| Compound | Symmetry | System | Functional | Remark | Result |
|---|---|---|---|---|---|
| NaAsSeTe | P3m1 | - | PBEsol | - | computed band gap 0.58 eV |
| rhombohedral Al3In2NP4 | R3m, no. 160 | - | PET-MAD-S 1.6 (machine-learned potential) | - | elastic constant C11 74.27 GPa; elastic constant C12 112.9 GPa; elastic constant C13 47.82 GPa; elastic constant C33 184.7 GPa; elastic constant C44 30.75 GPa |
| CdZn3S2Se2 | P3m1 | -3.6% biaxial strain in the (0001) plane, other dimensions held | HSE06@PBE | - | computed band gap 1.60 eV |
| NaMoS3 | Pm-3m | at 3 GPa | rSCAN | - | computed band gap 0.00 eV |
| ZrSeS | P213 | - | PBEsol | - | lowest optical phonon at the zone centre (negative if imaginary) -257.6 cm⁻¹ |
| trigonal zinc silicon nitride | P3m1, no. 156 | - | PBE+D3(BJ) | doubtful | static dielectric constant 10.5 |
| trigonal SnWS4 | P-3m1, no. 164 | - | PBE+D3(BJ) | - | volume 19.5 Å³ per atom |
| trigonal HgMnS2 | P3m1, no. 156 | - | MACE-MPA-0 (machine-learned potential) | not the ground state | bulk modulus 47 GPa |